{"formula": "Fe₈PtNi intermetallic", "sg": "P3m1, #156", "xc": "rMS-RPBEl", "computed band gap [eV]": 0.00}
{"formula": "Hf4SnS9Se", "sg": "P3m1", "case": "at 2 GPa", "xc": "r2SCAN+D3(BJ)", "volume per atom [Å3/atom]": 21.5}
{"formula": "tin vanadium molybdenum selenide Sn₂VMo₂Se₁₀", "sg": "P3̄m1, #164", "xc": "rVV10", "net magnetic moment μ [μB per atom]": 0.08}
{"formula": "CdMn₃Se₂Te₂", "sg": "R3m, #160", "xc": "AM05", "remark": "not the ground state", "net magnetic moment μ [μB per atom]": 1.87}